DFT results

r2SCAN run on PtPd3Te8 [C2/m], neutral Pt-on-Pd antisite (site 2 of 2), 36-atom cell finished: DOS within ~0.4 eV of EF = 0.419 states/eV per atom
r2SCAN run on rhombohedral PtPd3Ga4 [R3], Au dopant on a Pd site, 1 in 12 finished: ΔE_sub = 0.88 eV
r2SCAN run on monoclinic InAl3P2Sb2 [C2] finished: conduction-band effective mass = 0.36 m_e
r2SCAN run on Sc2Cu2Zn3 [C2/m], (100) surface, 8.3 Å film finished: DOS within ~0.2 eV of EF = 0.681 states/eV per atom
r2SCAN run on hcp Al, Li substitutional, 6.25% Li finished: DOS within ~0.4 eV of EF = 0.393 states/eV per atom
HSE06 run on monoclinic UCrO4 [P21/c], (001) surface, 10.7 Å film finished: valence band maximum below the vacuum level = 5.58 eV
r2SCAN run on monoclinic NbSn3S8 [C2/m], sheet, 1 layer (remark: doubtful: it includes the strain energy of another functional's geometry) finished: formation energy per atom = -0.63 eV/atom
PBEsol run on Ca4Au3Sb [I4/mmm] (remark: doubtful) finished: DOS within ~0.4 eV of EF = 0.454 states/eV per atom